## CCHCHCHC on the (0001) surface of ruthenium precovered with 3.9 nitrogen atoms per nm², supercell area of 1.02 nm²
optB88-vdW//rev-vdW-DF2 results
remark: the same calculation in rev-vdW-DF2 missed its lab check on clean surfaces; the layer rearranges into a higher form than its reference, and a lower one may exist; the search may have missed a lower arrangement of the layer
formation energy (against CH4(g) and H2(g)): 4.94 eV
change in adsorption energy from the clean surface (positive if weaker): 1.00 eV

## MoCp2Cl adsorbed on Mo(110)
rev-vdW-DF2 results
remark: this method missed its lab check; some starts fell apart, so it may be short-lived
formation energy (against Mo(s), CH4(g), HCl(g) and H2(g)): 6.38 eV

## one extra H2O molecule (intact or dissociated into two OH groups) in low-density a-InGaZnO4 (5.24 g/cm³), at a site beside a void where it rests at charge 0 as two hydroxyls, with O bonded to Zn at 2.04 Å, In at 2.21 Å, Zn at 2.27 Å, and O bonded to Zn at 1.98 Å, In at 2.15 Å, Fermi level at the conduction band minimum, against water vapour
DD-PBE0 results
remark: a learned potential made the glass; not checked against measurements, and a related check on crystals missed; without dispersion; one site in one model
formation energy (charge 0): -1.27 eV

## Rh(C2H4)_ads on rhodium (211)
optB88-vdW//rev-vdW-DF2 results
remark: the same calculation in rev-vdW-DF2 missed its lab check
formation energy (against Rh(s), CH4(g) and H2(g)): 1.14 eV

## Co(cyclo[CCHCHCHCH]) adsorbed on Co/Si-terminated CoSi2(110)
optB88-vdW//rev-vdW-DF2 results
remark: the same calculation in rev-vdW-DF2 missed its lab check
formation energy (against Co(s), CH4(g) and H2(g)): 4.65 eV

## incoming H atom adsorbed on Ir(111) with 15.5 Zn per nm² already on the surface, supercell area of 1.03 nm²
RPBE//rev-vdW-DF2 results
remark: the same calculation in rev-vdW-DF2 missed its lab check on clean surfaces
formation energy (against H2(g)): 0.54 eV
change in adsorption energy from the clean surface (positive if weaker): 0.91 eV